Computed values

When the band of the Si-O stretch of OH bonded to Si (mixed with the bend of OH bonded to Si; motion of the slab's own bonds; the lower in wavenumber of 2 such; one mode per cell) at the reacting site after the step H2O(g) → OH* + H* (at the two atoms of one dimer (bare Si and bare Ge)) on otherwise H-covered Si(001)-2×1 (2.4 nm² cell) is calculated with PBEsol (remark: the product may have lower forms), the average length of the stretching bonds is 1.669 Å.
When the band of the symmetric N-H stretch of hydrogen-bonded NH2 bonded to Si (one mode per cell) at the reacting site after the step N-H* + Hf(NMe2)4 → N-Hf(NMe2)3* + HNMe2 on amorphous Si3N4 with 4.3 NH2/nm² and 4.3 NH/nm² (computational cell 1.2 nm² in area) is calculated with PBEsol (remark: one small patch, and a learned potential made the glass; the product may have lower forms), the average length of the stretching bonds is 1.019 Å.
We ran rev-vdW-DF2 on the band of the O-H stretch of OH bonded to Hf and In (mixed with the O-H stretch of OH bonded to Hf; one mode per cell) at the reacting site after the step Hf-O-H* + InMe3 → Hf-O-InMe2* + CH4 (earlier: HfCl4 binds at O-H and loses Cl as HCl, then H2O replaces the grafted group's Cl with OH, releasing HCl (three times)) on (101) surface of α-cristobalite SiO2 with 4.9 Q³ silanols/nm² (computational cell 1.6 nm² in area) (remark: the product may have lower forms) and found that its average length of the stretching bonds is 0.969 Å.
We ran PBEsol on the band of the antisymmetric C-H stretch of CH3 bonded to C (mixed with the antisymmetric C-H stretch of CH2 bonded to C and Zn; 3 modes per cell) at the reacting site before the step O-H* + O-ZnEt* → (O)2Zn* + C2H6 (earlier: ZnEt2 binds at O-H and loses Et as C2H6) on amorphous InGaZnO4 with 6.9 OH/nm² (computational cell 1.2 nm² in area) (remark: one small patch, and a learned potential made the glass) and found that its average length of the stretching bonds is 1.105 Å.
When the band of the C-H stretch of CH bonded to two C and Ru (the higher in wavenumber of 2 such; 5 modes per cell) at the reacting site after the step RuCp2 → Ru(C5H5)* + C5H5* on clean Ru(0001) surface (computational cell 1.0 nm² in area) is calculated with PBEsol (remark: the product may have lower forms), the average length of the stretching bonds is 1.090 Å.
When the band of the C-C stretch of CH bonded to two C, Mo and Pt (mixed with the bend of CH bonded to two C and three Mo; the higher in wavenumber of 2 such; one mode per cell) at the reacting site after the step Pt(MeCp)Me3 → Pt(MeCp)Me2* + Me* on bare Mo(110) (1.1 nm² cell) is calculated with PBEsol (remark: other bonds also changed, which the equation doesn't show; the product may have lower forms), the average length of the stretching bonds is 1.540 Å.
When the band of the O-H stretch of OH bonded to two Al (one mode per cell) at the reacting site after the step O-SiMe3* + Al2Me6 → O-Al2Me5* + SiMe4 (earlier: SiMe3(NMe2) binds at O-H and loses NMe2 as HNMe2) on hydroxylated α-Al2O3(0001), with 15.3 bridging OH per nm² (1.4 nm² cell) is calculated with PBEsol (remark: the product may have lower forms), the average length of the stretching bonds is 0.968 Å.